When the gas-phase reaction V(NtBu)(NMe2)3 → V(NtBu)H(NMe2)2 + MeN=CH2 is calculated with PBE0-D3(BJ) (remark: not checked against measurements), the single-step barrier height in enthalpy at 298 K is 195.3 kJ mol⁻¹ and the molar entropy of activation for one step at 298 K and 1 bar is -16 J/(mol K).
When the gas-phase formation of Sc(SiH3)Cl2 and HCl from ScCl3 and SiH4 by silylation is calculated with CCSD(T)//ωB97X-D3(BJ) (remark: not checked against measurements; the saddle lies below the separated products; its basis overbinds saddles with such heavy atoms, so the barrier is probably too low), the ΔH‡(298 K) relative to separated reactants on the singlet surface is 157.7 kJ mol⁻¹.
We ran ωB97M(2)//PBE0-D3(BJ) on the gas-phase reaction B(tBu)Cl2 → BHCl2 + Me2C=CH2 (remark: the same calculation in ωB97M-V missed its lab check) and found that its single-step barrier height in enthalpy at 298 K is 173.7 kJ mol⁻¹.
We ran CCSD(T)//PBE0-D3(BJ) on the gas-phase reaction Hf(nPr)(NMe2)3 → HfH(NMe2)3 + propene (remark: not checked against measurements) and found that its single-step barrier height in enthalpy at 298 K is 138.1 kJ mol⁻¹.
We ran PBE0-D3(BJ) on the gas-phase reaction In(iPr)Cl2 → InHCl2 + propene (remark: not checked against measurements) and found that its single-step barrier height in enthalpy at 298 K is 203.6 kJ mol⁻¹ and its molar entropy of activation for one step at 298 K and 1 bar is -9 J/(mol K).
When the gas-phase reaction ZnBr2 + H2O → ZnBr(OH) + HBr is calculated with r²SCAN-D4//ωB97M-V (remark: not checked against measurements; the saddle lies below the separated products; the barrier from the reactants' complex may be much higher), the ΔH^‡ at 298 K for one step, referenced to isolated reactants is 60.3 kJ mol⁻¹.
We ran r²SCAN-D4//PBE0-D3(BJ) on the gas-phase reaction Zn(iPr)2 + NH3 → Zn(iPr)(NH2) + C3H8 (remark: not checked against measurements; the barrier from the reactants' complex may be much higher) and found that its ΔH^‡ at 298 K for one step, referenced to isolated reactants is 93.8 kJ mol⁻¹.
We ran r²SCAN-D4//ωB97X-D3(BJ) on the gas-phase conversion of GeCl4 to GeCl3NHNH2 via protonolysis by N2H4 with release of HCl (remark: the same calculation in ωB97M-V missed its lab check on activation energies) and found that its ΔH‡(298 K) relative to separated reactants on the singlet surface is 33.7 kJ mol⁻¹.
When the gas-phase reaction ZnH(iBu) → ZnH2 + Me2C=CH2 is calculated with r²SCAN-D4//PBE0-D3(BJ) (remark: not checked against measurements), the single-step barrier height in enthalpy at 298 K is 149.2 kJ mol⁻¹.
When the gas-phase reaction RhCl3 + SiH4 → RhHCl2 + SiH3Cl is calculated with CCSD(T)//PBE0-D3(BJ) (remark: not checked against measurements; a ground state's spin is unsure; the reactants first form a complex; the products need a change of spin; a lower saddle may have been missed; oxidative addition wasn't searched), the ΔH^‡ at 298 K for one step, referenced to isolated reactants is -67.9 kJ mol⁻¹.
When the gas-phase reaction InEt3 + H2O → InEt2(OH) + C2H6 is calculated with ωB97M(2)//PBE0-D3(BJ) (remark: not checked against measurements; the barrier from the reactants' complex may be much higher), the ΔH^‡ at 298 K for one step, referenced to isolated reactants is 34.6 kJ mol⁻¹.
We ran r²SCAN-D4//ωB97X-D3(BJ) on the gas-phase reaction SiCl3(CH2CH2CH3) + cyclo[OSiH2OSiH2] → SiCl2(CH2CH2CH3)(OSiH2OSiH2Cl) (second reactant: a molecular model of a siloxane ring of two Si; surface modeled: silica) (remark: not checked against measurements) and found that its ΔH‡(298 K) relative to separated reactants on the singlet surface is 32.8 kJ mol⁻¹.
When the gas-phase reaction CoCp(CO) + SiH3OH → CoH(OSiH3)Cp(CO) (second reactant: a molecular model of a lone silanol, in its smallest model; surface modeled: silica) is calculated with CCSD(T)//ωB97X-D3(BJ) (remark: not checked against measurements; its basis overbinds saddles with such heavy atoms, so the barrier is probably too low), the ΔH‡(298 K) relative to separated reactants on the singlet surface is 31.4 kJ mol⁻¹.
We ran r²SCAN-D4//ωB97X-D3(BJ) on the exchange reaction PtCl2(CO)2(g) + SiH(CH3)3(g) → PtHCl(CO)2(g) + SiCl(CH3)3(g) (remark: not checked against measurements; a far lower saddle may exist) and found that its ΔH‡(298 K) relative to separated reactants on the singlet surface is 88.6 kJ mol⁻¹.
We ran r²SCAN-D4//PBE0-D3(BJ) on the gas-phase reaction Ti(C5Me5)(OMe)3 + H2 → Ti(C5Me5)H(OMe)2 + MeOH (remark: not checked against measurements; the saddle lies below the separated products) and found that its ΔH^‡ at 298 K for one step, referenced to isolated reactants is 121.3 kJ mol⁻¹.
We ran CCSD(T)//PBE0-D3(BJ) on the gas-phase reaction Ga(tBu)3 → GaH(tBu)2 + Me2C=CH2 (remark: the same calculation in ωB97M-V missed its lab check) and found that its single-step barrier height in enthalpy at 298 K is 143.9 kJ mol⁻¹.